- scandium gallium boride ScGa3B3 in R3m, no. 160: GGA-PBE density of states within about 0.2 eV of the Fermi level 0.348 states/eV per atom